According to PBEsol ΔSCF on r2SCAN+rVV10 geometries, a Ru atom (in C8H8O2Ru; bonded to 6 C, and to O of the surface) of the adsorbed product of the step Ru(chd)(CO)3 → Ru(chd)(CO)2* + CO (chd = 1,3-cyclohexadiene) on OH-terminated α-cristobalite SiO2(101) bearing 4.9 single Si–OH groups per square nanometer (surface coverage 0.61 nm⁻²) (remark: not checked against measurements; the product may have lower forms; less sure for a transition metal in a compound) has a core-level Ru 3d5/2 binding-energy shift (relative to Ru bonded to 7 C in gaseous Ru(chd)(CO)3) of -0.94 eV.

According to r2SCAN+rVV10, the reaction SiH4(g) + Cl* → SiH3* + HCl(g) (exchange with a surface group; the two bonds swap partners) at a surface Ge atom next to Ge on Si(001)-(2×1)-Cl surface (2.36 nm² supercell) (remark: not checked against measurements; other bonds change too) has an energy barrier measured from the adsorbed state of 1.59 eV, a ΔE‡ measured from the infinitely separated reactants of 1.45 eV and a reverse activation energy from the adsorbed products of 1.14 eV.

According to HSE06 on r2SCAN geometries, an O atom (bonded to 1 In and 3 Zn; 3.49 Å from the defect) at interstitial H (charge -1; as a hydroxyl; nearest metals In at 2.4 Å, Zn at 2.5 Å, In at 2.6 Å, Zn at 2.6 Å and Ga at 3.5 Å) in In-Ga-Zn oxide (amorphous, 1:1:4 metal atomic ratio) (remark: such values missed their lab check; a learned potential made the glass; it may ionize in a larger cell; metals trap two of the electrons, and in HSE06 such forms are almost never as stable as charge +1) has a nuclear quadrupole coupling constant C_Q of ¹⁷O of 3.02 MHz.

According to detailed balance with unit sticking on rev-vdW-DF2, AlCpI2 adsorbed on Al-terminated Al3Ti(110) (remark: this method missed its lab check on binding energies; some starts fell apart, so it may be short-lived) has a desorption rate constant at 200 °C, log10(k/s⁻¹) of -7.4, a desorption rate constant at 300 °C, log10(k/s⁻¹) of -3.1 and a desorption rate constant at 400 °C, log10(k/s⁻¹) of -0.1.